{"formula": "4H-silicon carbide", "sg": "P63mc", "case": "Be incorporated on the Si sublattice (Be_Si), 4H polytype, charge 0, spin 1, on the hexagonal site of Si, about Cs symmetry, nucleus: C with 4 Si at 1.88 to 1.90 Å, 3.01 Å from the atom with the most spin, mean of 2 alike", "xc": "DD-PBE0 on HSE06 geometries", "isotropic HFCC for ¹³C [MHz]": 4.12, "dipolar ¹³C hyperfine coupling constant T (A∥ = a_iso + 2T) [MHz]": 2.58, "local spin population from Voronoi analysis [electrons]": 0.049}
{"formula": "cubic diamond (carbon)", "case": "Zn on a lattice site (Zn_C), charge 0, spin 1, about C2v symmetry, nucleus: C with 4 C at 1.49 to 1.56 Å, 1.49 Å from the atom with the most spin, mean of 4 alike", "xc": "PBEsol on HSE06 geometries", "isotropic HFCC for ¹³C [MHz]": -5.01, "dipolar ¹³C hyperfine coupling constant T (A∥ = a_iso + 2T) [MHz]": 1.16, "local spin population from Voronoi analysis [electrons]": 0.013}